Crystal	Case	Functional	Remark	Result
pristine copper (111) surface	one impact of a neutral 25 eV O atom, incident along the normal, on a line that passes 0.71 Å from Cu at the top and 1.90 Å from Cu at the top, slab at 0 K, depths below the host's highest atom, negative above it	r²SCAN molecular dynamics	one trajectory, not a mean	distance from the projectile to its nearest atom (at 20.6 fs) 1.36 Å; distance from the projectile to its nearest atom (at 26 fs) 1.47 Å; distance from the projectile to its nearest atom (at 30.9 fs) 1.63 Å; distance from the projectile to its nearest atom (at 36 fs) 1.52 Å; distance from the projectile to its nearest atom (at 46.4 fs) 2.21 Å; distance from the projectile to its nearest atom (at 51.9 fs) 2.67 Å
fluorinated (-111) facet of m-HfO2 carrying 18.3 F per nm²	one impact of a neutral 25 eV Ne atom, incident along the normal, on a line that passes 1.14 Å from F 1.0 Å above the top and 1.30 Å from Hf 0.5 Å below the top, slab at 0 K, depths below the host's highest atom, negative above it	r²SCAN molecular dynamics	one trajectory, not a mean	distance from the projectile to its nearest atom (at 31.8 fs) 1.84 Å; distance from the projectile to its nearest atom (at 65.4 fs) 1.87 Å; distance from the projectile to its nearest atom (at 107.3 fs) 2.14 Å; distance from the projectile to its nearest atom (at 149 fs) 2.03 Å; distance from the projectile to its nearest atom (at 223.6 fs) 2.13 Å